First-principles data

crystal & case & method & remark & result \\
\hline
HCOOH* → CHOH* + O* on Cp-precovered Ir(111) (1.9 Cp/nm²) & slab area 1.61 × 10⁻¹⁴ cm² per cell & r²SCAN+rVV10//rev-vdW-DF2 & not checked against measurements; the layer has a lower arrangement that the search missed & surface reaction energy ΔE, each adsorbate in its own cell 0.10 eV \\
reaction Al(CH3)(Cp)* → Al(Cp)* + CH3* on Al-terminated NiAl(100) & - & optB88-vdW//rev-vdW-DF2 & this method puts whole depositions too far uphill; an adsorbate's ring lies on the surface, and has nearly left its metal & surface reaction energy ΔE, each adsorbate in its own cell -0.37 eV \\
Ge(111), with one H on each top Ge atom & etch step (*Ge)2GeI2 → the surface without it + GeI2(g) (GeI2 leaving; once the site has reacted with 1 HI), 1.25 nm² cell & r²SCAN+rVV10 & not checked against measurements; the product is barely a minimum & ΔE_rxn (to adsorbed products) 1.50 eV \\
loss of one H atom from adsorbed CH3CH2CHC to the Rh(100) surface, leaving CH3CHCHC* and H* & - & RPBE//rev-vdW-DF2 & not checked against measurements & surface reaction energy ΔE, each adsorbate in its own cell 0.01 eV \\
acac* → CH3CCHC(CH3)O* + O* reaction on aluminum/ruthenium-terminated RuAl(110) & acac: acetylacetonate & r²SCAN+rVV10//rev-vdW-DF2 & not checked against measurements; the slab's lower magnetic state isn't used & surface reaction energy ΔE, each adsorbate in its own cell -0.71 eV \\
oxygen-assisted abstraction CH3CH2OH* + O* → CH3CH2O* + OH* on Mo(110) precovered with 10.7 O per nm² & slab area 1.12 × 10⁻¹⁴ cm² per cell & rev-vdW-DF2 & not checked against measurements; the layer has a lower arrangement that the search missed & surface reaction energy ΔE, each adsorbate in its own cell -0.68 eV \\
the reaction CHOH* → COH* + H* on Si-terminated HfSi(210) (axes b < c < a) & - & rev-vdW-DF2 & not checked against measurements & surface reaction energy ΔE, each adsorbate in its own cell 0.45 eV \\